m-HfO2, W(Hf)–Vac(O) pair, O site, CN = 4 (Hf), d_avg = 2.20 Å, M = 2 μB (q = 0), 3 μB (q = -1), metastable at q = -1 by DD-r²SCAN (remark: the host also self-traps holes; such values missed their lab check) -> emission bandwidth at 0 K for hole capture by a center of charge -1 0.46 eV
zinc-blende InP [F-43m], P on In's site, charge 0, C3v symmetry, local vibrational mode: the 2nd highest of 6, mostly of atoms other than the defect's P, 2-fold degenerate, in a phonon gap by RPBE at r²SCAN's lattice (remark: its lab check passed, but had no case like this) -> harmonic vibrational frequency (64-site supercell, single k-point) 283 cm-1
Y2O3(111) (bixbyite, Ia-3, clean surface), etch step *OH + *OH → *O + H2O(g) (H2O forming from OH and a neighbouring OH; once the site has reacted with 2 HCl), 1.94 nm² supercell by transition-state theory on RPBE//r²SCAN+rVV10 (remark: not checked against measurements; the initial surface may have a lower form; the products lie above the transition state; the saddle may be that of another motion) -> log10(k/s⁻¹) for barrier crossing at 25 °C -19.9, log10(k/s⁻¹) for barrier crossing at 250 °C -5.5, log10(k/s⁻¹) for barrier crossing at 600 °C 2.0
Ge, Si(Ge)–H(i) pair, approximately trigonal (C_3v) centre, charge q = 0, spin state S = 1/2, lattice constants from experiment by r²SCAN on HSE06 geometries (remark: this charge is never the stable one; probably depends on the cell's size) -> total spin population on the Ge atoms 0.78 electrons, total spin population on the H atoms 0.08 electrons, total spin population on the Si atoms 0.14 electrons
polar orthorhombic (Pca21) Hf0.5Zr0.5O2 with Y on 12.5% of the cation sites and compensating vacancies on 3.12% of the O sites, (111) film with ε_xx = ε_yy = 0% in the film plane, one Hf14Zr14Y4O62 SQS supercell, homogeneous reversal via space group Pbcm, O atoms traversing the cation planes by HSE06 on r²SCAN+rVV10 geometries -> calculated band gap (at the transition state) 4.86 eV
amorphous In-Ga-Zn oxide (In:Ga:Zn = 2:1:1), Ga atom (neighbours O at 1.87, 1.91 and 1.92 Å; H at 1.55 Å; nearest metal In at 3.01 Å; 1.55 Å from the defect) at an O vacancy with one H 2.3 Å away (charge -1; as H on metal; the missing O was bonded to 1 In and 2 Ga; the metals nearest to the vacant site are Ga at 1.7 Å, In at 1.7 Å, Ga at 2.2 Å, Zn at 3.2 Å and In at 3.2 Å) by HSE06 on r²SCAN geometries (remark: such values missed their lab check; a learned potential made the glass; it may ionize in a larger cell; metals trap two of the electrons, and in HSE06 such forms are almost never as stable as charge +1) -> ⁷¹Ga QCC (C_Q) -28.6 MHz, quadrupolar asymmetry 0.52
pristine Ir(111), Ge atom (bonded to 4 Cl, and to Ir of the surface) of intact adsorbed GeCl4, coverage 0.98 × 10¹⁴ cm⁻² by r²SCAN on r²SCAN+rVV10 geometries (remark: partly dissociated, with a bond stretched by over 18%; at best metastable, as a reacted form is lower) -> Bader atomic charge q(Ge) in the electronic ground state 1.30 e, Bader charge on Ge in the core-hole state, including the charge of the hole 1.22 e, adsorbate Bader electron gain in the core-hole state (overstates charge transfer) 0.89
β-Si3N4(0001) with 6.0 NH2 and 6.0 NH per nm², band of the rock of NH2 bonded to Si (the lower in wavenumber of 2 such; one mode per cell) at the reacting site after the step N-H* + HfI4 → N-HfI3* + HI, 1.5 nm² cell by DFT (PBEsol) (remark: not checked against measurements; the product may have lower forms; rough, from few k-points) -> in-plane IR intensity per cell (x + y) 110 km/mol
zinc telluride (ZnTe), boron substituting for zinc, charge state +1, free-carrier scattering neglected, defect concentration 1 × 10²⁰ cm⁻³, T = 300 K, RTA by HSE06 (partly with r²SCAN force constants) + T-matrix and Boltzmann transport (remark: the same calculation in r2SCAN missed its lab check on dopants that give free carriers; the defect's scattering is probably a little low) -> 50% accumulation frequency of the lattice thermal conductivity 0.89 THz, MFP below which phonons contribute 50% of the lattice thermal conductivity 430 nm
monoclinic ZrO2 [P21/c], Sr(Zr)–F(i) pair, charge -3, atom: Sr with 7 O at 2.32 to 2.52 Å and 1 F at 2.49 Å, part of the defect by r²SCAN ΔSCF (remark: such values missed their lab check, which had only other elements) -> Sr 3d core-level binding energy shift relative to substitutional Sr on the Zr site in charge state -2 0.14 eV, initial-state contribution to the Sr 3d core-level shift relative to substitutional Sr on the Zr site in charge state -2 0.13 eV, core-hole screening contribution to the Sr 3d binding-energy shift with respect to substitutional Sr_Zr with charge -2 0.01 eV
Al7BN8 [Cm], Pt(B), chemically ordered alloy by r²SCAN with HSE06 band edges -> zero-phonon line for electron capture in charge state 0 2.61 eV, relaxation energy for electron capture in charge state 0 0.65 eV, mean phonon energy ħω for electron capture at q = 0 77 meV, lower-bound estimate of the Huang–Rhys parameter S for electron trapping in charge state 0 8.4, classical barrier height E_b for radiationless electron capture at defect charge 0 1.48 eV, free-to-bound emission linewidth at room temperature (electron capture in charge state 0) 0.55 eV
amorphous In-Ga-Zn oxide (In:Ga:Zn = 1:4:1), O atom (bonded to 1 In, 1 Ga and 1 Zn; 1.69 Å from the defect) at interstitial H (charge +1; as a hydroxyl; nearest metals Ga at 2.2 Å, Zn at 2.4 Å, Ga at 2.7 Å, In at 2.8 Å and In at 2.9 Å) by DFT (r2SCAN) (remark: such values missed their lab check; a learned potential made the glass) -> ¹⁷O quadrupolar coupling constant C_Q -4.03 MHz, quadrupolar asymmetry 0.48
clean (2×2)-reconstructed AlN(000-1) with aluminum adatoms, reaction Al(CH3)3(g) → Al(CH3)2* + CH3* (dissociative adsorption; Al(CH3)2 goes to the N rest atom and CH3 to the Al adatom) at an adatom and the nearest rest atom (bare Al and bare N), surface cell area 1.00 nm² by rev-vdW-DF2//r²SCAN+rVV10 (remark: not checked against measurements; other bonds change too) -> overall reaction energy, from the separated reactants to the product -5.12 eV
transition state of the gas-phase ligand exchange Ti(CH3)2Cp2 + Si2H6 → TiH(CH3)Cp2 + CH3SiH2SiH3, via the spin-singlet route by ωB97X-D3(BJ) -> unsigned imaginary frequency ν_i 147 cm-1, Ti–Si bond length (additional bond between the reactants) 2.88 Å, Ti-Si MBO (additional reactant–reactant bond) 0.32, Hirshfeld partial charge summed over the first reactant's atoms 0.22 e
subsurface H interstitial in Mo(100), 12 H adatoms per cell (15.1 nm⁻²), the most weakly bound one moved to its preferred site between 2.15 and 4.3 Å deep while the rest remain adsorbed by rev-vdW-DF2 -> frozen-host frequency of the lowest-lying of the three vibrational modes of the hydrogen atom 1035 cm-1, second lowest of the three H normal-mode frequencies in a rigid host 1421 cm-1, highest of the three vibrational frequencies of H (host atoms fixed) 1571 cm-1
an adatom of Al on free-standing monolayer arsenene (buckled honeycomb) by r²SCAN+rVV10 + spin-orbit coupling (remark: such values missed their lab check) -> transition level ε(0/1+) measured from the VBM 0.75 eV, transition level ε(0/1+) measured down from the CBM 1.05 eV, CTL (+1/0) w.r.t. vacuum -4.80 eV, transition level ε(1-/0) measured from the VBM 1.55 eV, transition level ε(1-/0) measured down from the CBM 0.25 eV, CTL (0/-1) w.r.t. vacuum -4.00 eV